crystal	symmetry	system	theory	remark	result
oxygen interstitial close to the amorphous HfO₂/amorphous InGa₃Zn₂O₈ interface	-	located 0.2 Å from interface 1 within a-InGa₃Zn₂O₈, at q = 0 bonded to 1 Hf + 1 O + 1 Zn, at q = -2 bonded to 1 Hf + 1 In + 1 Zn	HSE06	one site in one model	net spin moment of the cell at charge -1 1 μB; d(O–Hf), shortest bond of the O atom, q = -1 2.198 Å; Q(O) from IAO analysis, charge state -1 -0.49 e; largest local magnetic moment by Hirshfeld analysis, on O, charge state -1 0.85 μB
the reactant complex of the gas-phase protolysis ScBr3 + CH3CH(CH3)OH → Sc(CH3CH(CH3)O)Br2 + HBr	-	singlet	ωB97X-D3(BJ)	-	distance between the H and Br atoms that become bonded in the reaction 3.03 Å; MBO of the H–Br bond that forms in the reaction 0.00
HfO₂(1̄11) (monoclinic, hydroxylated, terminal OH 2.3/nm², bridging OH 2.3/nm²)	-	band of the bend of OH bonded to two Hf (mixed with the antisymmetric Hf-O stretch of O bonded to three Hf; the 3rd highest in wavenumber of 4 such; one mode per cell) at the reacting site after the step O-HfCl3* + H2O → O-HfCl2(OH)* + HCl (earlier: HfCl4 binds at O-H and loses Cl as HCl), simulation cell of 1.3 nm²	r²SCAN+rVV10	the product may have lower forms	assigned motion's contribution to the vibrational band 68 %
single gallium atom on the ruthenium (0001) surface covered by a full monolayer of hydrogen at fcc hollow sites	-	-	rev-vdW-DF2	the same calculation in r2SCAN+rVV10 missed its lab check on barriers	adatom migration barrier for hopping in the most favorable direction 0.068 eV
amorphous In-Ga-Zn oxide (In:Ga:Zn = 2:3:1)	-	Ga atom (with a share of the trapped electrons; neighbours O at 1.91, 1.92 and 1.93 Å; nearest metal Ga at 2.47 Å; 2.02 Å from the defect) at an O vacancy (charge 0; the missing O was bonded to 2 Ga and 1 Zn; nearest metals Ga at 0.9 Å, Ga at 2.0 Å, Zn at 2.2 Å, Zn at 2.9 Å and Ga at 3.2 Å)	r²SCAN	a learned potential made the glass; includes a lasting rearrangement of the glass	gain ΔNs in sphere-integrated s-state occupation, referenced to the same atom in the defect-free system 0.10
gaseous La(NH2)(OEt)2⁺	-	doublet, cation of: amidodiethoxolanthanum	ωB97X-D3(BJ)	-	zero-point vibrational energy (ZPVE) 4.433 eV
amorphous SiO₂ with 4.1 OH/nm²	-	band of the torsion of OH bonded to Si (one mode per cell) at the reacting site before the step O-H* + SiMe3(NC4H8) → O-SiMe2(NC4H8)* + CH4, simulation cell of 1.5 nm²	rev-vdW-DF2	not checked against measurements; one small patch, and a learned potential made the glass; less sure, as it couples to atoms that were held	integrated IR absorption intensity per cell, polarised along the surface normal 5.2 km/mol
0.9 O/nm² adsorbed on the initially bare 4H-SiC (112̄0) surface	-	cell area 1.07 nm²	RPBE//r²SCAN+rVV10	a rebuilt layer, which a real surface needn't reach; r2SCAN+rVV10 missed its lab check on level shifts; this coverage is unstable against its neighbours, or a lower structure was missed	shift of the vacuum level from the unmodified surface, relative to the potential deep in the slab -0.05 eV
wurtzite gallium nitride	#186	(B_Ga–Be_Ga) defect complex, charge 0, Cs symmetry, local vibrational mode: the 6th highest of 11, in a phonon gap	r²SCAN	-	fractional contribution to the kinetic energy of the mode from one nitrogen atom located 1.69 Å from the defect beryllium 0.29; fraction of the mode's kinetic energy localized on the defect's Be atom 0.20; fractional contribution to the kinetic energy of the mode from one nitrogen atom located 1.70 Å from the defect beryllium 0.12; fractional contribution to the kinetic energy of the mode from one nitrogen atom located 1.71 Å from the defect beryllium 0.07; fractional contribution to the kinetic energy of the mode from one nitrogen atom located 1.65 Å from the defect boron 0.03; fractional contribution to the kinetic energy of the mode from one nitrogen atom located 1.67 Å from the defect boron 0.02
amorphous mixed oxide of indium, gallium and zinc in the atomic proportions 1:1:2	-	O atom (bonded to 4 Zn; 3.10 Å from the defect) at an O vacancy holding two H (charge 0; as two H on metals; the missing O was bonded to 1 In, 1 Ga and 2 Zn; nearest metals In at 2.1 Å, Zn at 2.1 Å, Zn at 2.1 Å, Ga at 2.5 Å and Zn at 3.4 Å)	r²SCAN	not checked against measurements; a learned potential made the glass; with the core hole its sign may differ	O 1s XPS binding energy shift (initial-state approximation) referenced to the mean of all O sites in the defect-free film 0.18 eV; defect-induced initial-state shift in the O 1s binding energy of the same atom 0.13 eV
bare α-Al2O3(1-102)	-	surface Al atom (bonded to 5 O, and to Cl of the adsorbate; 0.3 Å below the adsorbate-free surface's top heavy atom) beside intact adsorbed SiMe3Cl, coverage 0.82 per nm²	r²SCAN ΔSCF on r²SCAN+rVV10 geometries	its lab check passed, but had no case like this; its calibration, in a metal, may not carry over; at best metastable, as a reacted form is lower	BE(Al 2p3/2) relative to E_vac of the surface prior to adsorption (single-line experimental calibration) 79.41 eV
amorphous mixed oxide of indium, gallium and zinc in the atomic proportions 5:1:6	-	O atom (neighbours Zn at 1.97 Å (which has 4 O), In at 2.20 Å (3 O), In at 2.23 Å (6 O), In at 2.41 Å (6 O); 2.62 Å from the defect) at an O vacancy (charge 0; the missing O was bonded to 1 In and 2 Zn; nearest metals In at 1.3 Å, Zn at 1.7 Å, Zn at 2.7 Å, Zn at 2.8 Å and Zn at 3.2 Å)	r²SCAN	not checked against measurements; a learned potential made the glass; includes a lasting rearrangement of the glass; with the core hole its sign may differ	O 1s XPS binding energy shift (initial-state approximation) referenced to the mean of all O sites in the defect-free film 0.44 eV; defect-induced initial-state shift in the O 1s binding energy of the same atom 0.36 eV
hydroxylated wurtzite ZnO(0001), with 5.6 bridging OH per nm²	-	ordered monolayer of the aminosilane C16H37NSi (O-H* + R-SiMe2(NMe2) → O-SiMe2R* + HNMe2, R = dodecyl), 2.22 molecules/nm², 2 per cell	rev-vdW-DF2	not checked against measurements; the polar slab has an unscreened field	ΔE_rxn per molecule (vs uncoated surface + gas, negative if favourable) -1.61 eV; reaction energy per unit area relative to the uncoated surface and gas-phase molecules (negative = favorable) -3.6 eV/nm²
hydrolysis of the Si–O bond in SiF₃-OZr(OH)₃ (zirconium silicate cluster model) by water in aqueous solution	-	associative mechanism, in pure water, 3 extra water molecules treated explicitly	LC-ωPBE-D3(BJ)/SMD//B3LYP-D4	this method missed its lab check; includes the metal's uptake of water; the metal may hold too few waters; forms with a further bridge, which can be much lower, were left out	Gibbs free energy change for forming the third intermediate (adduct) from the isolated reactants at 25 °C -30.3 kJ mol⁻¹; free energy ΔG of the fourth reaction intermediate referenced to infinitely separated reactants (adduct, 25 °C) -25.0 kJ mol⁻¹; G_rel of the 5th TS (Si-O bond scission, T = 25 °C, referenced to separated reactants) -1.9 kJ mol⁻¹; Gibbs energy ΔG of the post-reactive complex relative to the reactants at infinite separation (25 °C) -41.9 kJ mol⁻¹
VSi₂ (vanadium disilicide)	#180	(0001) cleavage, C40 phase, cleavage at an interlayer spacing of 2.11 Å, mixed V/Si termination on both faces	r²SCAN	r2SCAN probably overstates the clean faces' magnetism	maximum local magnetic moment at a rigid opening of 1.9 Å 1.33 μB; maximum local magnetic moment at a rigid opening of 2.6 Å 1.32 μB; maximum local magnetic moment at a rigid opening of 3.6 Å 1.30 μB; largest magnetic moment on any atom after complete rigid separation 1.29 μB
an O vacancy near the interface of amorphous La2O3 on amorphous SiO2	-	1.8 Å into the amorphous La2O3 from interface 1, at a site bonded to 4 La	HISS	one site in one model; a metastable level in HSE06; the glass itself may hold the carrier; the defect moves or rebonds away from this site; a nearby site is lower; a lower state of another sort isn't counted; not converged with the cell's size; a lower structure may be missing; the same calculation in HSE06 missed its lab check	ε(+2/+1) − E_VBM, a-La₂O₃ 5.04 eV
hydroxylated (1̄11) surface of monoclinic ZrO₂ with 4.5 bridging OH groups per nm²	-	surface Zr atom (bonded to 6 O and H, and to C of the adsorbate; 1.3 Å below the adsorbate-free surface's top heavy atom) beside intact adsorbed ZnEt2, adsorption density 0.75 nm⁻²	HSE06 ΔSCF on r²SCAN+rVV10 geometries	its lab check passed, but had no case like this; a bond of the surface opens; less sure for a transition metal in a compound	XPS chemical shift of Zr 3d5/2 from the substrate component 0.21 eV
tetragonal strontium titanate	-	Os_Ti, charge +2, spin 1, about C1 symmetry, nucleus: Os with 6 O at 1.87 to 1.96 Å, part of the defect and with the most spin	DD-PBE0 on HSE06 geometries	transition-metal guests' couplings missed their lab check; much of the isotropic part may be the PAW potential's error; the PAW potential made test molecules' isotropic parts too large; some of the distortion may be the host's own; the orbital term is left out, and may be large; the isotropic part lacks core polarization	isotropic hyperfine interaction constant for the osmium-189 nucleus -312 MHz
bare iridium (111) substrate	-	band of the rock of CH2 bonded to two C (the lower in wavenumber of 2 such; 2 modes per cell) at the reacting site after the step Ru(EtCp)2 → C14H17Ru* + H* (Ru(EtCp)2 dissociates at a C-H bond of an ethyl's CH3), simulation cell of 1.0 nm²	PBEsol	not checked against measurements; the product may have lower forms	integrated IR absorption intensity per cell, polarised along the surface normal 2.1 km/mol
amorphous Ga-Zn oxide (Ga:Zn = 1:1)	-	O atom (bonded to 1 Ga and 3 Zn; 3.50 Å from the defect) at an O vacancy holding one H (charge +1; as H on metal; the missing O was bonded to 1 Ga and 2 Zn; nearest metals Zn at 2.0 Å, Ga at 2.1 Å, Zn at 2.3 Å, Ga at 2.9 Å and Ga at 3.2 Å)	HSE06 on r²SCAN geometries	such values missed their lab check; a learned potential made the glass	C_Q(¹⁷O) -2.22 MHz
amorphous-phase Zr₂Al₂O₇	-	one Ne atom, deepest energy well in a single cell, centered 2.14 Å from the closest atom of the undisturbed matrix, with a closest contact of 2.36 Å between Ne and O	r²SCAN on r²SCAN+rVV10 geometries	not checked against measurements; a learned potential made the glass	solution energy (relative to the free gas, negative if bound) 1.04 eV
aqueous complexation reaction [Co(H₂O)₆]3+ + C₃H₄N₂ = [Co(C₃H₄N₂)(H₂O)₅]3+ + H₂O	-	ligand, in any protonation state: imidazole	LC-ωPBE-D3(BJ)/SMD//B3LYP-D4 with no outer waters	the same calculation in ωB97M-V/SMD missed its lab check; the method's mean absolute error on like measurements is 10.4 log units; a species may have a lower form	log K for binding at 25 °C 12.5
perovskite SrHfO₃:(La,K) with 1 La and 1 K on the Sr sublattice, 8 formula units	-	lowest-energy configuration found, zero stress, space group Pm, pseudocubic axes a ≤ b ≤ c, single-domain response at 0 K and constant strain	PBEsol	the same calculation in r2SCAN+rVV10 missed its lab check	smallest principal value of the zero-frequency dielectric tensor 26.8; second-largest principal static dielectric constant 29.9; static dielectric constant κ along the highest-permittivity principal axis 31.9
Ti₂N (dititanium nitride)	#136	Brᵢ, another low-lying site, Br displaces N and occupies its site, adjacent to 6 Ti (host N off the lattice sites), 0.04 Å from the nearest ideal N site	r²SCAN	-	smallest ħω of the three localized Br modes in a rigid host lattice 31 meV; ħω_2 of Br in the frozen host (ω1 ≤ ω2 ≤ ω3) 36 meV; highest vibrational mode energy ħω of Br (host atoms fixed) 37 meV
an O vacancy near the interface of amorphous SiO2 on monolayer MoS2	-	8.0 Å into the amorphous SiO2 from interface 1, total charge 0, reaction: Si-Si + H2O → Si-OH + H-Si	r²SCAN+rVV10 + transition-state theory with a kT/h prefactor	one path at one site in one model; may include a change elsewhere in the stack; not checked against measurements	log10 of the ZPE-corrected forward rate constant in s⁻¹ at 125 °C 2.2; log10 of the ZPE-corrected forward rate constant in s⁻¹ at 400 °C 6.8; log10 of the backward rate constant in s⁻¹, including ZPE correction, at 125 °C -25.1; log10 of the backward rate constant in s⁻¹, including ZPE correction, at 400 °C -9.3
wz-Al₀.₇₅Sc₀.₂₅N with Si and compensating vacancies on 6.25% and 2.08% of the cation lattice sites, respectively	-	(0001) layer under equibiaxial strain of +1%, one Al₃₂Sc₁₂Si₃N₄₈ special quasi-random cell, domain-wall-free polarity inversion through the h-BN-like layered structure	LDA	the same calculation in r2SCAN+rVV10 missed its lab check; real films switch at far lower fields	intrinsic Ec from the steepest slope of the path (forward) 19.6 MV/cm; intrinsic Ec from the steepest slope of the path (backward) 20.1 MV/cm
a-InGaZnO₄ (cooling rate 3 K/ps)	-	O atom (neighbours Ga at 1.96 Å (which has 4 O), In at 2.09 Å (5 O), In at 2.17 Å (5 O), Zn at 2.25 Å (5 O); 1.8 Å from the defect) at an O vacancy (charge +2; the missing O was bonded to 2 In and 1 Ga; nearest metals In at 2.0 Å, Ga at 2.1 Å, Ga at 2.5 Å, In at 2.7 Å and Ga at 3.3 Å), spectrum broadened by 1 eV, photon energies calibrated using the experimental ZnO peak	r²SCAN with a full core hole	not checked against measurements; a learned potential made the glass	O K-edge σ_abs at peak 1 of 2 1.37 Mb; O K-edge XAS intensity at the top of peak 2 of 2 (as a cross section) 0.67 Mb
amorphous mixed oxide of indium, gallium and zinc in the atomic proportions 10:1:1	-	O atom (bonded to 3 In; 3.49 Å from the defect) at an O vacancy (charge 0; the missing O was bonded to 4 In; nearest metals In at 1.5 Å, In at 1.9 Å, In at 2.4 Å, In at 2.6 Å and In at 3.7 Å)	LAK on r²SCAN geometries	such values missed their lab check; a learned potential made the glass; includes a lasting rearrangement of the glass	C_Q(¹⁷O) 4.79 MHz
SiH2(NEt2)2 adsorbed on bare Pt(111)	-	not dissociated, surface concentration 0.60E14 cm-2	r²SCAN+rVV10	at best metastable, as a reacted form is lower in r2SCAN+rVV10	shortest interfacial H-Pt bond, adsorbate H to substrate Pt 1.92 Å; largest Δd(C-H) on adsorption 0.080 Å; largest Δd(C-N) on adsorption -0.035 Å; largest Δd(Si-N) on adsorption 0.022 Å
6.25 cat.% Gd + 3.12 cat.% Ge co-doped tetragonal Hf₀.₅Zr₀.₅O₂ (P42/nmc) with compensating O vacancies on 1.56% of O sites	-	zero external stress, random alloy modelled by one Zr₁₅Hf₁₄Gd₂GeO₆₃ SQS	PBEsol	the same calculation in r2SCAN+rVV10 missed its lab check	mean static relative permittivity at constant strain 37.6; ε_min^S (static, smallest principal value) 22.4; median principal value of the static relative permittivity tensor, constant strain 42.6; highest principal static relative permittivity at constant strain 47.9
CuI (copper(I) iodide)	#216	stretched along [100], otherwise unconstrained	r²SCAN	-	true stress σ at a tensile strain of 1% 0.25 GPa; true stress σ at a tensile strain of 2.5% 0.67 GPa; true stress σ at a tensile strain of 5% 1.42 GPa; true stress σ at a tensile strain of 7.5% 2.19 GPa; true stress σ at a tensile strain of 10% 3.03 GPa; true stress σ at a tensile strain of 12.5% 3.89 GPa
wurtzite AlN	P63mc	Na on Al's site, charge 0, spin 1, about Cs symmetry, nucleus: Al with 4 N at 1.87 to 1.88 Å, 1.88 Å from the atom with the most spin, mean of 2 alike	HSE06	the isotropic part lacks core polarization	aluminum-27 A-tensor principal value closest to zero -13.6 MHz; aluminum-27 A-tensor principal value ranked second by magnitude -15.0 MHz; principal ²⁷Al hyperfine coupling of largest magnitude -15.3 MHz